Simulation summary

We ran SevenNet-l3i5 (machine-learned potential) on ordered Mo1.5W1.5Pt (space group R32) and found that its bulk modulus B0 is 266 GPa.
When Fe4PdCr (space group F-43m) is calculated with PET-OMat-S (machine-learned potential), the bulk modulus B0 is 140 GPa.
We ran PET-MAD-S 1.6 (machine-learned potential) on ordered Sn0.5Ge0.5Te2 (space group P-42c) and found that its bulk modulus B0 is 19 GPa.
We ran PET-OMAD-S+D3(BJ) (machine-learned potential) on Te4AsP3Se2 (space group Cm) and found that its bulk modulus B0 is 55 GPa.
We ran BLYP on Rb2AsBr5 (space group I4mm) and found that its bulk modulus B0 is 7 GPa.
When Hf3Ru6In2Ga (space group Immm) is calculated with DFT-PBEsol, the bulk modulus B0 is 207 GPa.
We ran DFT-PBEsol on MnTa2 (space group P21/m) and found that its bulk modulus B0 is 226 GPa.
We ran DFT-PBEsol on Ca2SiGeO6 (space group Fm-3m) and found that its bulk modulus B0 is 211 GPa.